With r²SCAN, we obtain for AlKSeS (C2) (remark: doubtful: the cell and its end members may not have kept one structure) a mixing enthalpy with respect to C2 KAlS₂ and C2 KAlSe₂ of 5.476 meV atom⁻¹.

With PBEsol, we obtain for SnZrO₄ (Cmmm) (at 8 GPa) (remark: without LO-TO splitting) a top zone-centre optical mode of 790 1/cm.